Simulation summary

Formula & Space group & System & Method & Remark & Result \\
\hline
half-Heusler LaPdBi & - & temp. 600 K & r²SCAN+rVV10 & - & median mean free path of heat-carrying phonons 9.7 nm; κ-weighted median phonon speed 1.8 km s⁻¹; median phonon lifetime (heat-carrying modes) 4.4 ps \\
intermetallic Zr3Cu & #123 & temp. 300 K & DFT (r2SCAN) & - & cubic-to-harmonic force ratio in percent at classical thermal displacements 16; four-phonon scattering as a percentage of all scattering of heat-carrying phonons 11; tunnelling contribution as a percentage of thermal conductivity 8 \\
apatite-type NaSr3Gd(PO4)3F & - & - & DFT (r2SCAN) & - & max. phonon frequency 1134 cm^-1; average phonon frequency ⟨ω⟩ 418 cm^-1; Debye temperature θD from the average phonon frequency 802 K; widest gap in the phonon density of states 331 cm^-1; zero-point vibrational energy 77.8 meV atom⁻¹; mass-specific isochoric heat capacity at 298 K 0.501 J/(g K) \\
AgGa5S8 & P-42m & - & DFT (r2SCAN) & - & vibrational free energy F_vib at T = 50 K 40 meV atom⁻¹; vibrational free energy F_vib at T = 100 K 37 meV atom⁻¹; vibrational free energy F_vib at T = 200 K 21 meV atom⁻¹; vibrational free energy F_vib at T = 298 K -5 meV atom⁻¹; vibrational free energy F_vib at T = 600 K -126 meV atom⁻¹; vibrational free energy F_vib at T = 1000 K -344 meV atom⁻¹ \\
Fe2O(SO4)2 & #12 & - & r²SCAN+U & without LO-TO splitting & ω_max(Γ) 1208 cm^-1 \\
Ag2AlBO4 & I-4 & - & r²SCAN+SOC & The undoped crystal's own electrons and holes change the coefficient by 10 μV/K or more up to 10¹⁸ per cm³ at 900 K, and the second set's often at heavier doping and lower temperature too. Those values hang on the gap, and on giving electrons and holes the same relaxation time. r2SCAN usually makes a gap too narrow. HSE06 gives these bands a gap of 2.44 eV; The holes are so heavy that they may hop rather than move in bands, which the calculation assumes & intrinsic carrier concentration at 900 K 1.2e+17 cm⁻³ \\
iron aluminum silicide Fe3Al2Si3 & #2 & temp. 600 K & DFT (r2SCAN) & - & upper cut-off frequency enclosing 50% of the integrated spectral thermal conductivity κ(ω) 97 cm^-1; upper cut-off frequency enclosing 90% of the integrated spectral thermal conductivity κ(ω) 275 cm^-1 \\
CrTa2O5N & #31 & - & r²SCAN+U & without LO-TO splitting & ω_max(Γ) 869 cm^-1 \\
calcium bismuth tantalum oxide Ca2BiTaO6 & #36 & - & DFT (r2SCAN) & - & average phonon frequency of the Ca atoms 211 cm^-1; average phonon frequency of the Bi atoms 112 cm^-1; average phonon frequency of the Ta atoms 182 cm^-1; average phonon frequency of the O atoms 405 cm^-1 \\
mercury tin sulfide HgSnS & #156 & conduction electrons & r²SCAN+SOC & The undoped crystal's own electrons and holes change the coefficient by 10 μV/K or more up to 10¹⁹ per cm³ at 600 K and up to 10¹⁹ at 900 K, and the second set's often at heavier doping and lower temperature too. Those values hang on the gap, and on giving electrons and holes the same relaxation time. r2SCAN usually makes a gap too narrow. HSE06 gives these bands a gap of 0.62 eV & S (300 K, doping 1e+18 cm⁻³) -468 μV/K; S (300 K, doping 1e+19 cm⁻³) -273 μV/K; S (300 K, doping 1e+20 cm⁻³) -107 μV/K; S (300 K, doping 1e+21 cm⁻³) -36 μV/K \\
calcium hexaborate (CaB6O10) & #14 & - & DFT (r2SCAN) & - & per-axis rms displacement of Ca atoms from equilibrium at 298 K 0.100 Å; per-axis rms displacement of B atoms from equilibrium at 298 K 0.084 Å; per-axis rms displacement of O atoms from equilibrium at 298 K 0.097 Å \\
erbium manganese oxide ErMn2O5 & #55 & temp. 600 K & r²SCAN+U & - & phonon frequency below which 50% of the heat is carried for a grain size of 100 nm 77 cm^-1; phonon frequency below which 90% of the heat is carried for a grain size of 100 nm 312 cm^-1 \\
alpha-Pb3V2O8 & C2 & - & DFT (r2SCAN) & - & frequency of the most intense IR-active phonon 783 cm^-1; maximum IR mode intensity 2485 km/mol; IR intensity summed over all modes 12499 km/mol; ωLO,max 901 cm^-1 \\
stannite CuZn2InSe4 & - & conduction electrons & r²SCAN+SOC & The undoped crystal's own electrons and holes change the coefficient by 10 μV/K or more up to 10¹⁸ per cm³ at 900 K, and the second set's often at heavier doping and lower temperature too. Those values hang on the gap, and on giving electrons and holes the same relaxation time. r2SCAN usually makes a gap too narrow. HSE06 gives these bands a gap of 1.37 eV & maximum PF/τ at 300 K 1.1 ×10¹⁰ W/(m K² s); maximum PF/τ at 600 K 3.1 ×10¹⁰ W/(m K² s); maximum PF/τ at 900 K 5.7 ×10¹⁰ W/(m K² s) \\
CdZnS2 & Pmn21 & - & DFT (r2SCAN) & - & electronic contribution to the dielectric constant 5.44; phonon contribution to the static permittivity 3.45; RI 2.33; double refraction 0.030; reflectance in the transparent region below the gap 0.160; electronic polarizability 12.7 Å³ per formula unit \\
T-yttrium tantalate & - & - & DFT (r2SCAN) & - & frequency of the most intense IR-active phonon 642 cm^-1; maximum IR mode intensity 2475 km/mol; IR intensity summed over all modes 5716 km/mol; ωLO,max 813 cm^-1 \\